Calculated properties

With MACE-MPA-0 (machine-learned potential), we obtain for Sc2MoC2 (C2/c) an incompressibility of 147 GPa.
With PBEsol, we obtain for Mn3Ni2 (Immm) an incompressibility of 255 GPa.
With SCAN, we obtain for rhombohedral AlAuTe2 (R-3m, no. 166) a calculated E_g of 0.51 eV.
With r2SCAN, we obtain for monoclinic ordered LaAlSe0.5S1.5 (Pm, no. 6) an atomic volume of 22.4 A^3/atom.